Crystal; Symmetry; Case; Functional; Result
Be12AlB6; C2/m; -; r²SCAN; "D_calc 2.16 g/cm³; formation energy ΔEcp relative to the most competing phases 97 meV/atom; cohesive energy (E_coh) 4.50 eV atom⁻¹; density of states at the Fermi energy 0.16 per eV per atom"
NbRuB2; Pmc21; -; GGA-PBEsol; "D_calc 8.62 g/cm³; formation energy ΔEcp relative to the most competing phases 109 meV/atom; density of states at the Fermi energy 0.52 per eV per atom"
MgBe7O8; P3m1; -; r²SCAN; "D_calc 3.01 g/cm³; formation energy ΔEcp relative to the most competing phases 81 meV/atom; cohesive energy (E_coh) 6.09 eV atom⁻¹"
CuTaO3; C2/m; -; r²SCAN+U; "D_calc 6.65 g/cm³; formation energy ΔEcp relative to the most competing phases 35 meV/atom"
Ti2VB3; Cmcm; -; r²SCAN; "D_calc 4.95 g/cm³; formation energy ΔEcp relative to the most competing phases 24 meV/atom; cohesive energy (E_coh) 6.32 eV atom⁻¹; density of states at the Fermi energy 0.51 per eV per atom"
perovskite YTiO3; Pnma; -; r²SCAN+U; "D_calc 5.28 g/cm³; formation energy ΔEcp relative to the most competing phases -42 meV/atom"
ZnAl6Si2; C2/m; -; r²SCAN+rVV10; "D_calc 3.45 g/cm³; formation energy ΔEcp relative to the most competing phases 146 meV/atom; cohesive energy (E_coh) 3.61 eV atom⁻¹; density of states at the Fermi energy 0.36 per eV per atom"
GaGeSiP; Pmn21; -; r²SCAN+rVV10; "D_calc 4.07 g/cm³; cohesive energy (E_coh) 4.10 eV atom⁻¹"
Zn2Ni3O8; R-3m; -; r²SCAN+U; "D_calc 5.62 g/cm³; formation energy ΔEcp relative to the most competing phases 202 meV/atom"
ordered LuBr2.5Cl0.5; Pnc2; -; r²SCAN; "D_calc 4.99 g/cm³; cohesive energy (E_coh) 4.23 eV atom⁻¹"
HfTa2Nb; F-43m; -; r²SCAN; "D_calc 13.96 g/cm³; formation energy ΔEcp relative to the most competing phases 102 meV/atom; cohesive energy (E_coh) 7.06 eV atom⁻¹; density of states at the Fermi energy 1.58 per eV per atom"
B2 MgPd; -; spin polarization neglected; r²SCAN+rVV10; "D_calc 6.99 g/cm³; cohesive energy (E_coh) 3.83 eV atom⁻¹; density of states at the Fermi energy 0.399 per eV per atom"